Calculated properties

DFT (PBEsol) gives the (11-20) Co<sub>3</sub>Ni surface [R-3m, #166] (slab thickness = 3.7 Å) a net spin moment of 1.54 μB/atom.

DFT-LDA predicts that Sn substituting for Al (site 2 of 2) in InAlO3 [R3] (1 in 8) (remark: doubtful: it includes the strain energy of another functional's geometry) has a substitution energy of 5.27 eV.